DFT results

BeMgTe3Zn in P6_1, hexagonal by HSE → calculated band gap E_g 3.0 eV
FeLaMgO6Sr in R3, rhombohedral by HSE → calculated band gap E_g 2.3 eV
AsRuSe in P2_1/c, monoclinic by HSE → calculated band gap E_g 1.2 eV
YCu4Au in F-43m by r²SCAN → calculated band gap E_g 0.0 eV
La3LiSnTe3 in Cc, monoclinic by HSE → calculated band gap E_g 0.3 eV
KScSe2 in P63/mmc by HSE → calculated band gap E_g 2.4 eV
TlBiS2 in R-3m by HSE06 with spin-orbit coupling → calculated band gap E_g 0.4 eV; vs experiment: band gap = 0.4 eV
Zn2TeSe in R3m by r²SCAN → calculated band gap E_g 1.0 eV; vs experiment: ZnSe0.5Te0.5 (alloy, F-43m): band gap = 2.3 eV
calcium pyroantimonate (Ca2Sb2O7) in P2_1, monoclinic by HSE → calculated band gap E_g 2.1 eV; vs experiment: Ca2Sb2O7 (Imma): band gap = 4.02 eV
ordered Sn0.5Si0.5F3 in R-3, rhombohedral by HSE → calculated band gap E_g 6.1 eV
calcium indium oxide (CaIn2O4) in Fd-3m, cubic by r²SCAN → calculated band gap E_g 2.6 eV; vs experiment: CaIn2O4 (Pnma): band gap = 3.2 eV (powder, approximate, RuO2-loaded photocatalyst)
BFS in P3c1, trigonal by optB86b-vdW → calculated band gap E_g 3.9 eV
trivanadium tetrasulfide (V3S4) in P6_3/m, hexagonal by HSE → calculated band gap E_g 1.1 eV
H4HgRb2 in Cmcm, orthorhombic by r2SCANh → calculated band gap E_g 4.2 eV
Ac2Pd6Si in P4mm, tetragonal by r²SCAN → calculated band gap E_g 0.0 eV
TlBO2 in P41 by r2SCAN+rVV10 → calculated band gap E_g 3.0 eV